Simulation summary

Au₂ZnSiTe₄ (I4̄2m) was studied in WC, where its computed band gap equals 0.0 eV.
Within PBE0, ZnIn₂SnN₄ (I4̄2m) is found to have a computed band gap of 1.5 eV.
Cd₆Si₂N (Fm3̄m) (in the unit cell of Mg₆Si₂N) was studied in r²SCAN, where its computed band gap equals 0.0 eV.
MgThN₂ (Pmmn) was studied in rVV10+SOC, where its computed band gap equals 0.9 eV.
WAuSe₄ (P2/m) was studied in HSE03, where its computed band gap equals 0.0 eV.
Within HSE, CaSnC4N4S4 (C2) (on the lattice of CaPbC4N4S4) is found to have a computed band gap of 3.5 eV.
In₂GeTe (I4̄2d) (biaxially strained by +1.6% in the (001) plane, cell otherwise fixed) was studied in HSE, where its computed band gap equals 0.3 eV.
Within PBEsol0, AsInO₃ (Pna2₁) is found to have a computed band gap of 4.2 eV.